DFT results

DFT (r2SCAN) predicts that ScCo$_2$ZnGe$_2$ [#164] has a ρ$_{ph}$(300 K) in the ab plane of 16.99 micro-ohm cm, a c-axis resistivity due to electron-phonon scattering at 300 K of 35.30 micro-ohm cm, an electron-phonon coupling parameter of 0.290 and an average distance an electron travels between collisions at 300 K of 6.519 nm.

DFT (r2SCAN) predicts that Hf$_4$AuGaN$_2$ [#187] has a ρ$_{ph}$(300 K) in the ab plane of 22.77 micro-ohm cm, a c-axis resistivity due to electron-phonon scattering at 300 K of 84.28 micro-ohm cm, an electron-phonon coupling parameter of 0.386 and an average distance an electron travels between collisions at 300 K of 6.861 nm.

DFT (r2SCAN) predicts that YScTe [#129] has a ρ$_{ph}$(300 K) in the ab plane of 36.78 micro-ohm cm, a c-axis resistivity due to electron-phonon scattering at 300 K of 58.87 micro-ohm cm, an electron-phonon coupling parameter of 0.345 and an average distance an electron travels between collisions at 300 K of 4.380 nm.

DFT (r2SCAN) predicts that Ta$_2$Nb$_3$CN$_4$ [#156] (fixed Ta$_2$W$_3$CN$_4$ cell) has a ρ$_{ph}$(300 K) in the ab plane of 14.45 micro-ohm cm, a c-axis resistivity due to electron-phonon scattering at 300 K of 97.73 micro-ohm cm, an electron-phonon coupling parameter of 0.211 and an average distance an electron travels between collisions at 300 K of 10.95 nm.

DFT (r2SCAN) gives MgRuAs [#129] a ρ$_{ph}$(300 K) in the ab plane of 63.99 micro-ohm cm, a c-axis resistivity due to electron-phonon scattering at 300 K of 231.3 micro-ohm cm, an electron-phonon coupling parameter of 1.215 and an average distance an electron travels between collisions at 300 K of 2.057 nm.

DFT (r2SCAN) gives Ti$_4$AgZn [#123] a ρ$_{ph}$(300 K) in the ab plane of 50.09 micro-ohm cm, a c-axis resistivity due to electron-phonon scattering at 300 K of 46.70 micro-ohm cm, an electron-phonon coupling parameter of 0.368 and an average distance an electron travels between collisions at 300 K of 4.277 nm.

DFT-PBEsol predicts that MgHf$_2$Ir$_3$ [#123] (fixed MgNb$_2$Ir$_3$ cell) has a ρ$_{ph}$(300 K) in the ab plane of 11.67 micro-ohm cm, a c-axis resistivity due to electron-phonon scattering at 300 K of 11.69 micro-ohm cm, an electron-phonon coupling parameter of 0.562 and an average distance an electron travels between collisions at 300 K of 10.96 nm.

DFT (r2SCAN) predicts that Nb$_4$InGaC$_2$ [#187] has a ρ$_{ph}$(300 K) in the ab plane of 21.49 micro-ohm cm, a c-axis resistivity due to electron-phonon scattering at 300 K of 71.63 micro-ohm cm, an electron-phonon coupling parameter of 0.437 and an average distance an electron travels between collisions at 300 K of 5.371 nm.

DFT-PBEsol predicts that ZrRu$_2$Si$_2$ [#139] (fixed ZrNi$_2$Si$_2$ cell) has a ρ$_{ph}$(300 K) in the ab plane of 16.19 micro-ohm cm, a c-axis resistivity due to electron-phonon scattering at 300 K of 10.62 micro-ohm cm, an electron-phonon coupling parameter of 0.472 and an average distance an electron travels between collisions at 300 K of 5.917 nm.

DFT (r2SCAN) gives Ti$_6$SiSn$_2$ [#189] a ρ$_{ph}$(300 K) in the ab plane of 109.4 micro-ohm cm, a c-axis resistivity due to electron-phonon scattering at 300 K of 17.54 micro-ohm cm, an electron-phonon coupling parameter of 0.187 and an average distance an electron travels between collisions at 300 K of 7.026 nm.

DFT-PBEsol gives ZrTi$_5$C$_6$ [#123] a ρ$_{ph}$(300 K) in the ab plane of 16.44 micro-ohm cm, a c-axis resistivity due to electron-phonon scattering at 300 K of 16.80 micro-ohm cm, an electron-phonon coupling parameter of 0.194 and an average distance an electron travels between collisions at 300 K of 18.92 nm.

DFT-PBEsol predicts that Mg$_7$Zn [#187] has a ρ$_{ph}$(300 K) in the ab plane of 8.129 micro-ohm cm, a c-axis resistivity due to electron-phonon scattering at 300 K of 6.736 micro-ohm cm, an electron-phonon coupling parameter of 0.314 and an average distance an electron travels between collisions at 300 K of 15.74 nm.

DFT (r2SCAN) gives TiNb$_4$CN$_4$ [#156] a ρ$_{ph}$(300 K) in the ab plane of 40.51 micro-ohm cm, a c-axis resistivity due to electron-phonon scattering at 300 K of 748.5 micro-ohm cm, an electron-phonon coupling parameter of 0.843 and an average distance an electron travels between collisions at 300 K of 3.929 nm.

DFT (r2SCAN) predicts that Ca$_2$AuB [#160] has a ρ$_{ph}$(300 K) in the ab plane of 24.17 micro-ohm cm, a c-axis resistivity due to electron-phonon scattering at 300 K of 58.72 micro-ohm cm, an electron-phonon coupling parameter of 0.417 and an average distance an electron travels between collisions at 300 K of 6.811 nm.

DFT (r2SCAN) gives MgYCu$_2$Ga$_2$ [#164] (fixed MgYIr$_2$Ga$_2$ cell) a ρ$_{ph}$(300 K) in the ab plane of 18.92 micro-ohm cm, a c-axis resistivity due to electron-phonon scattering at 300 K of 24.02 micro-ohm cm, an electron-phonon coupling parameter of 0.540 and an average distance an electron travels between collisions at 300 K of 5.831 nm.

DFT-PBEsol gives TaNbN2 [P-6] (on the lattice of TaWN2) a ρ$_{ph}$(300 K) in the ab plane of 16.08 micro-ohm cm, a c-axis resistivity due to electron-phonon scattering at 300 K of 14.52 micro-ohm cm, an electron-phonon coupling parameter of 0.127 and an average distance an electron travels between collisions at 300 K of 26.65 nm.

DFT (r2SCAN) predicts that AuCu$_5$Ga$_2$ [#139] has a ρ$_{ph}$(300 K) in the ab plane of 6.525 micro-ohm cm, a c-axis resistivity due to electron-phonon scattering at 300 K of 8.222 micro-ohm cm, an electron-phonon coupling parameter of 0.400 and an average distance an electron travels between collisions at 300 K of 12.00 nm.

DFT-PBEsol predicts that Ba$_3$Sr [#187] (remark: doubtful) has a ρ$_{ph}$(300 K) in the ab plane of 103.2 micro-ohm cm, a c-axis resistivity due to electron-phonon scattering at 300 K of 123.5 micro-ohm cm, an electron-phonon coupling parameter of 0.427 and an average distance an electron travels between collisions at 300 K of 3.389 nm.

DFT (r2SCAN) gives MgIr2Sn2 [P-3m1] a ρ$_{ph}$(300 K) in the ab plane of 12.54 micro-ohm cm, a c-axis resistivity due to electron-phonon scattering at 300 K of 19.27 micro-ohm cm, an electron-phonon coupling parameter of 0.318 and an average distance an electron travels between collisions at 300 K of 10.13 nm.

DFT (r2SCAN) gives SrCu$_2$GeSi [#107] a ρ$_{ph}$(300 K) in the ab plane of 12.77 micro-ohm cm, a c-axis resistivity due to electron-phonon scattering at 300 K of 7.794 micro-ohm cm, an electron-phonon coupling parameter of 0.306 and an average distance an electron travels between collisions at 300 K of 12.40 nm.

DFT (r2SCAN) predicts that MgLaAgAu [R3m] has a ρ$_{ph}$(300 K) in the ab plane of 18.02 micro-ohm cm, a c-axis resistivity due to electron-phonon scattering at 300 K of 40.74 micro-ohm cm, an electron-phonon coupling parameter of 0.465 and an average distance an electron travels between collisions at 300 K of 5.883 nm.

DFT (r2SCAN) predicts that CuInSn [P4/nmm] has a ρ$_{ph}$(300 K) in the ab plane of 9.734 micro-ohm cm, a c-axis resistivity due to electron-phonon scattering at 300 K of 11.04 micro-ohm cm, an electron-phonon coupling parameter of 0.471 and an average distance an electron travels between collisions at 300 K of 11.47 nm.

DFT (r2SCAN) predicts that SrMgCuSi$_2$ [#119] has a ρ$_{ph}$(300 K) in the ab plane of 11.81 micro-ohm cm, a c-axis resistivity due to electron-phonon scattering at 300 K of 13.74 micro-ohm cm, an electron-phonon coupling parameter of 0.203 and an average distance an electron travels between collisions at 300 K of 17.54 nm.

DFT (r2SCAN) gives Hf$_2$TaN$_2$ [#160] a ρ$_{ph}$(300 K) in the ab plane of 60.03 micro-ohm cm, a c-axis resistivity due to electron-phonon scattering at 300 K of 63.46 micro-ohm cm, an electron-phonon coupling parameter of 0.480 and an average distance an electron travels between collisions at 300 K of 4.713 nm.

DFT-PBEsol predicts that SrPt3P [I4mm] (on the lattice of CaPt3P) has a ρ$_{ph}$(300 K) in the ab plane of 53.51 micro-ohm cm, a c-axis resistivity due to electron-phonon scattering at 300 K of 25.55 micro-ohm cm, an electron-phonon coupling parameter of 0.506 and an average distance an electron travels between collisions at 300 K of 3.756 nm.

DFT (r2SCAN) predicts that Sc$_2$C [#186] (remark: doubtful) has a ρ$_{ph}$(300 K) in the ab plane of 36.35 micro-ohm cm, a c-axis resistivity due to electron-phonon scattering at 300 K of 170.7 micro-ohm cm, an electron-phonon coupling parameter of 0.225 and an average distance an electron travels between collisions at 300 K of 4.960 nm.

DFT-PBEsol predicts that In$_3$Se [#166] has a ρ$_{ph}$(300 K) in the ab plane of 28.45 micro-ohm cm, a c-axis resistivity due to electron-phonon scattering at 300 K of 26.56 micro-ohm cm, an electron-phonon coupling parameter of 0.895 and an average distance an electron travels between collisions at 300 K of 5.255 nm.

DFT (r2SCAN) predicts that TaCo$_4$Al$_5$ [#123] has a ρ$_{ph}$(300 K) in the ab plane of 10.56 micro-ohm cm, a c-axis resistivity due to electron-phonon scattering at 300 K of 12.11 micro-ohm cm, an electron-phonon coupling parameter of 0.116 and an average distance an electron travels between collisions at 300 K of 25.76 nm.

DFT (r2SCAN) predicts that Hf$_2$NbMo$_3$ [#166] has a ρ$_{ph}$(300 K) in the ab plane of 14.06 micro-ohm cm, a c-axis resistivity due to electron-phonon scattering at 300 K of 16.62 micro-ohm cm, an electron-phonon coupling parameter of 0.294 and an average distance an electron travels between collisions at 300 K of 9.585 nm.

DFT (r2SCAN) predicts that Pt$_5$CdP [#123] has a ρ$_{ph}$(300 K) in the ab plane of 14.70 micro-ohm cm, a c-axis resistivity due to electron-phonon scattering at 300 K of 17.54 micro-ohm cm, an electron-phonon coupling parameter of 0.276 and an average distance an electron travels between collisions at 300 K of 12.57 nm.

Experiment gives Ni2Si (orthorhombic, Pnma) a resistivity of 25 μΩ cm (approximate). DFT-PBEsol gives Ni$_2$Si [#189] a ρ$_{ph}$(300 K) in the ab plane of 15.16 micro-ohm cm, a c-axis resistivity due to electron-phonon scattering at 300 K of 9.970 micro-ohm cm, an electron-phonon coupling parameter of 0.198 and an average distance an electron travels between collisions at 300 K of 12.82 nm.

DFT (r2SCAN) predicts that CaPtAl [#129] has a ρ$_{ph}$(300 K) in the ab plane of 11.32 micro-ohm cm, a c-axis resistivity due to electron-phonon scattering at 300 K of 57.44 micro-ohm cm, an electron-phonon coupling parameter of 0.371 and an average distance an electron travels between collisions at 300 K of 8.242 nm.